DFT results

orthorhombic Zr₂TaGe₆ in C222 | MS0 (remark: doubtful: it includes the strain energy of another functional's geometry) | heat of formation: -0.50 eV per atom
tetragonal Au₂GaAsSe₄ in I4̄ | HSE06 | heat of formation: -0.11 eV per atom
PdCuIn in P-6m2 | r²SCAN | heat of formation: -0.26 eV per atom
monoclinic InAl₂As₃ in Cm, Cm ordering | PBEsol | heat of formation: -0.35 eV per atom
orthorhombic PtPdNiGa in Pmmm | HSE06 (remark: doubtful: it includes the strain energy of another functional's geometry) | heat of formation: -0.64 eV per atom
cubic MgLuCu₂ in Fm3̄m | MACE-MPA-0 (machine-learned potential) | heat of formation: -0.23 eV per atom
orthorhombic LaYO₃ in Imma | r2SCAN-L | heat of formation: -3.66 eV per atom
Pb4Zn3S7 in R3m | PET-OMat-S (machine-learned potential) (remark: doubtful: it relaxed to a cell whose proportions differ from the given one's by over 8%) | heat of formation: -0.48 eV per atom